DFT results

Crystal & Space group & System & Theory & Remark & Ionization potential [eV] \\
\hline
ClCsITl(110) surface & P4mm & 10.3 Å thin film & r2SCAN meta-GGA & - & 5.2 \\
N2OZr2(001) surface & Pnma & 12.6 Å thin film & DFT (PBEsol) & - & 5.0 \\
Bi2Sb2SeTe5 & Pm & ultrathin sheet, 1L & PBE+D3(BJ) & doubtful & 5.3 \\
SSb4Se5 & - & ultrathin sheet & DFT (PBEsol) & - & 5.7 \\
InBPSb & P3m1 & (11-20) surface, 3.9 Å film & PBE+D3 & - & 5.0 \\
GeSe2Sn(110) surface & Cmc2_1 & 4.2 Å thin film & DFT-LDA & - & 5.8 \\
AlGaN2(11-20) surface & P3m1 & 4.8 Å thin film & HSE06@PBE & - & 6.3 \\
Ca2OsH6 & Fm-3m & (111) surface, 16.5 Å film & DFT (PBE) & - & 3.8 \\
MoSSe3W & Cm & ultrathin sheet, 1L & PBE+D3(BJ) & doubtful & 5.5 \\
scheelite-type PbWO4 & I41/a & (001) surface, 6.0 Å film & PBE0@PBE & - & 7.3 \\
c-elemental silicon(001) surface & - & 4.1 Å film with H-terminated surfaces & r2SCAN+rVV10 & - & 5.9 \\
wurtzite GeSi(11-20) surface & P6_3mc & 11.9 Å film with H-terminated surfaces & DFT (PBEsol) & - & 4.5 \\